Computed values

r2SCAN + spin-orbit coupling run on CdSeO₄ (Pmn2₁, #31), electron transport finished: Seebeck coefficient at 600 K (doping 1e+18 per cm³) = -450 μV/K, Seebeck coefficient at 600 K (doping 1e+19 per cm³) = -256 μV/K, Seebeck coefficient at 600 K (doping 1e+20 per cm³) = -95 μV/K
HSE06 + spin-orbit coupling run on tin niobium fluoride SnNbF₇ (P2₁/m, #11), hole transport finished: Seebeck coefficient at 600 K (doping 1e+18 per cm³) = 795 μV/K, Seebeck coefficient at 600 K (doping 1e+19 per cm³) = 597 μV/K, Seebeck coefficient at 600 K (doping 1e+20 per cm³) = 398 μV/K, Seebeck coefficient at 600 K (doping 1e+21 per cm³) = 197 μV/K
HSE06 + spin-orbit coupling run on C4H5AgN2 (P21/c), electrons finished: Seebeck coefficient at 600 K (doping 1e+18 per cm³) = -734 μV/K, Seebeck coefficient at 600 K (doping 1e+19 per cm³) = -535 μV/K, Seebeck coefficient at 600 K (doping 1e+20 per cm³) = -337 μV/K, Seebeck coefficient at 600 K (doping 1e+21 per cm³) = -141 μV/K
r2SCAN + spin-orbit coupling run on CuPt-ordered Ga2AsP (R3m), electrons finished: Seebeck coefficient at 600 K (doping 1e+18 per cm³) = -553 μV/K, Seebeck coefficient at 600 K (doping 1e+19 per cm³) = -363 μV/K, Seebeck coefficient at 600 K (doping 1e+20 per cm³) = -202 μV/K, Seebeck coefficient at 600 K (doping 1e+21 per cm³) = -93 μV/K
HSE06 run on gallium telluride Ga₇Te₁₀ (R32, #155), electron transport finished: Seebeck coefficient at 600 K (doping 1e+18 per cm³) = -693 μV/K, Seebeck coefficient at 600 K (doping 1e+19 per cm³) = -495 μV/K, Seebeck coefficient at 600 K (doping 1e+20 per cm³) = -298 μV/K, Seebeck coefficient at 600 K (doping 1e+21 per cm³) = -107 μV/K
r2SCAN + spin-orbit coupling run on neodymium copper oxide Nd₄Cu₂O₇ (C2/m, #12), electron transport finished: Seebeck coefficient at 600 K (doping 1e+18 per cm³) = -493 μV/K, Seebeck coefficient at 600 K (doping 1e+19 per cm³) = -298 μV/K, Seebeck coefficient at 600 K (doping 1e+20 per cm³) = -125 μV/K, Seebeck coefficient at 600 K (doping 1e+21 per cm³) = -67 μV/K
HSE06 + spin-orbit coupling run on hafnium tin fluoride HfSn₂F₈ (C2/m, #12), electron transport finished: Seebeck coefficient at 600 K (doping 1e+18 per cm³) = -713 μV/K, Seebeck coefficient at 600 K (doping 1e+19 per cm³) = -515 μV/K, Seebeck coefficient at 600 K (doping 1e+20 per cm³) = -317 μV/K, Seebeck coefficient at 600 K (doping 1e+21 per cm³) = -122 μV/K
HSE06 + spin-orbit coupling run on Na₃BeAlSi₂O₈ (P2₁2₁2, #18), electron transport finished: Seebeck coefficient at 600 K (doping 1e+18 per cm³) = -493 μV/K, Seebeck coefficient at 600 K (doping 1e+19 per cm³) = -297 μV/K, Seebeck coefficient at 600 K (doping 1e+20 per cm³) = -123 μV/K
r2SCAN + spin-orbit coupling run on Mg(IO₃)₂ (P2₁, #4), hole transport (remark: The holes are so heavy that they may hop rather than move in bands, which the calculation assumes) finished: Seebeck coefficient at 600 K (doping 1e+18 per cm³) = 821 μV/K, Seebeck coefficient at 600 K (doping 1e+19 per cm³) = 623 μV/K, Seebeck coefficient at 600 K (doping 1e+20 per cm³) = 425 μV/K, Seebeck coefficient at 600 K (doping 1e+21 per cm³) = 232 μV/K
HSE06 + spin-orbit coupling run on Cs2B12H12 (Fm-3), holes (remark: The holes are so heavy that they may hop rather than move in bands, which the calculation assumes) finished: Seebeck coefficient at 600 K (doping 1e+18 per cm³) = 929 μV/K, Seebeck coefficient at 600 K (doping 1e+19 per cm³) = 731 μV/K, Seebeck coefficient at 600 K (doping 1e+20 per cm³) = 533 μV/K, Seebeck coefficient at 600 K (doping 1e+21 per cm³) = 335 μV/K
HSE06 + spin-orbit coupling run on ordered Cd₀.₅Zn₀.₅O (Pna2₁, #33), hole transport finished: Seebeck coefficient at 600 K (doping 1e+18 per cm³) = 730 μV/K, Seebeck coefficient at 600 K (doping 1e+19 per cm³) = 532 μV/K, Seebeck coefficient at 600 K (doping 1e+20 per cm³) = 336 μV/K, Seebeck coefficient at 600 K (doping 1e+21 per cm³) = 161 μV/K
HSE06 + spin-orbit coupling run on Zn2GeTe4 (I-42m), holes finished: Seebeck coefficient at 600 K (doping 1e+18 per cm³) = 571 μV/K, Seebeck coefficient at 600 K (doping 1e+19 per cm³) = 374 μV/K, Seebeck coefficient at 600 K (doping 1e+20 per cm³) = 189 μV/K, Seebeck coefficient at 600 K (doping 1e+21 per cm³) = 63 μV/K
HSE06 + spin-orbit coupling run on ordered ZnTe₀.₅Se₀.₅ (P3m1, #156), electron transport finished: Seebeck coefficient at 600 K (doping 1e+18 per cm³) = -340 μV/K, Seebeck coefficient at 600 K (doping 1e+19 per cm³) = -159 μV/K, Seebeck coefficient at 600 K (doping 1e+20 per cm³) = -49 μV/K
HSE06 + spin-orbit coupling run on β-SbO2 (C2/c), electrons finished: Seebeck coefficient at 600 K (doping 1e+18 per cm³) = -610 μV/K, Seebeck coefficient at 600 K (doping 1e+19 per cm³) = -412 μV/K, Seebeck coefficient at 600 K (doping 1e+20 per cm³) = -218 μV/K, Seebeck coefficient at 600 K (doping 1e+21 per cm³) = -61 μV/K
r2SCAN + spin-orbit coupling run on C8H8O4Zn (P-1), holes (remark: The holes are so heavy that they may hop rather than move in bands, which the calculation assumes) finished: Seebeck coefficient at 600 K (doping 1e+18 per cm³) = 748 μV/K, Seebeck coefficient at 600 K (doping 1e+19 per cm³) = 550 μV/K, Seebeck coefficient at 600 K (doping 1e+20 per cm³) = 351 μV/K, Seebeck coefficient at 600 K (doping 1e+21 per cm³) = 143 μV/K
HSE06 + spin-orbit coupling run on KNO3 (R3m), holes finished: Seebeck coefficient at 600 K (doping 1e+18 per cm³) = 777 μV/K, Seebeck coefficient at 600 K (doping 1e+19 per cm³) = 579 μV/K, Seebeck coefficient at 600 K (doping 1e+20 per cm³) = 381 μV/K, Seebeck coefficient at 600 K (doping 1e+21 per cm³) = 192 μV/K
r2SCAN + spin-orbit coupling run on strontium scandium oxide SrSc₂O₄ (Cmcm, #63), electron transport finished: Seebeck coefficient at 600 K (doping 1e+18 per cm³) = -565 μV/K, Seebeck coefficient at 600 K (doping 1e+19 per cm³) = -368 μV/K, Seebeck coefficient at 600 K (doping 1e+20 per cm³) = -181 μV/K, Seebeck coefficient at 600 K (doping 1e+21 per cm³) = -57 μV/K
HSE06 + spin-orbit coupling run on Sr2Zn3(PO4)2(TeO3)2 (P21/c), electrons finished: Seebeck coefficient at 600 K (doping 1e+18 per cm³) = -636 μV/K, Seebeck coefficient at 600 K (doping 1e+19 per cm³) = -438 μV/K, Seebeck coefficient at 600 K (doping 1e+20 per cm³) = -244 μV/K, Seebeck coefficient at 600 K (doping 1e+21 per cm³) = -85 μV/K
HSE06 + spin-orbit coupling run on Sr2Zr7O16 (R-3), electrons finished: Seebeck coefficient at 600 K (doping 1e+18 per cm³) = -800 μV/K, Seebeck coefficient at 600 K (doping 1e+19 per cm³) = -601 μV/K, Seebeck coefficient at 600 K (doping 1e+20 per cm³) = -403 μV/K, Seebeck coefficient at 600 K (doping 1e+21 per cm³) = -207 μV/K
r2SCAN + spin-orbit coupling run on lanthanum tungsten nitride La₃WN₅ (I4/mcm, #140), hole transport (remark: The undoped crystal's own electrons and holes change the coefficient by 10 μV/K or more up to 10¹⁸ per cm³ at 900 K, and the second set's often at heavier doping and lower temperature too. Those values hang on the gap, and on giving electrons and holes the same relaxation time. r2SCAN usually makes a gap too narrow. HSE06 gives these bands a gap of 1.57 eV) finished: Seebeck coefficient at 600 K (doping 1e+18 per cm³) = 743 μV/K, Seebeck coefficient at 600 K (doping 1e+19 per cm³) = 545 μV/K, Seebeck coefficient at 600 K (doping 1e+20 per cm³) = 348 μV/K, Seebeck coefficient at 600 K (doping 1e+21 per cm³) = 159 μV/K
HSE06 + spin-orbit coupling run on zinc-blende GeSi (F-43m), electrons finished: Seebeck coefficient at 600 K (doping 1e+18 per cm³) = -598 μV/K, Seebeck coefficient at 600 K (doping 1e+19 per cm³) = -400 μV/K, Seebeck coefficient at 600 K (doping 1e+20 per cm³) = -210 μV/K, Seebeck coefficient at 600 K (doping 1e+21 per cm³) = -76 μV/K
r2SCAN + spin-orbit coupling run on gallium tantalum oxide GaTaO₄ (C2/m, #12), electron transport finished: Seebeck coefficient at 600 K (doping 1e+18 per cm³) = -745 μV/K, Seebeck coefficient at 600 K (doping 1e+19 per cm³) = -547 μV/K, Seebeck coefficient at 600 K (doping 1e+20 per cm³) = -349 μV/K, Seebeck coefficient at 600 K (doping 1e+21 per cm³) = -161 μV/K
r2SCAN + spin-orbit coupling run on TmCuPb intermetallic (P6₃mc, #186), hole transport (remark: The undoped crystal's own electrons and holes change the coefficient by 10 μV/K or more up to 10²⁰ per cm³ at 300 K, up to 10²¹ at 600 K and up to 10²¹ at 900 K, and the second set's often at heavier doping and lower temperature too. Those values, of which some even have their sign reversed, hang on the overlap, and on giving electrons and holes the same relaxation time. r2SCAN can close a real gap. In the DFT code and without spin-orbit coupling, HSE06 gives these bands no gap) finished: Seebeck coefficient at 600 K (doping 1e+18 per cm³) = -26 μV/K, Seebeck coefficient at 600 K (doping 1e+19 per cm³) = -26 μV/K, Seebeck coefficient at 600 K (doping 1e+20 per cm³) = -25 μV/K, Seebeck coefficient at 600 K (doping 1e+21 per cm³) = 4 μV/K
HSE06 + spin-orbit coupling run on CaV2O2F8 (C2/m), electrons (remark: The electrons are so heavy that they may hop rather than move in bands, which the calculation assumes) finished: Seebeck coefficient at 600 K (doping 1e+18 per cm³) = -845 μV/K, Seebeck coefficient at 600 K (doping 1e+19 per cm³) = -647 μV/K, Seebeck coefficient at 600 K (doping 1e+20 per cm³) = -448 μV/K, Seebeck coefficient at 600 K (doping 1e+21 per cm³) = -249 μV/K